Simulation summary

When N on O's site in amorphous InGaZnO4 (at an O site originally bonded to Zn at 1.97 Å, In at 2.06 Å, In at 2.20 Å, In at 2.21 Å) is calculated with HSE06 (relaxed in HSE06) (remark: a learned potential made the glass; not checked against measurements, and a related check on crystals missed; one site in one model), the incorporation energy of ½N2 into the O vacancy (initial charge 0, final charge -1, Fermi energy at the CBM, negative if exothermic) is 0.62 eV and the incorporation energy of ½N2 into the O vacancy (initial charge +2, final charge -1, Fermi energy at the CBM, negative if exothermic) is 0.10 eV.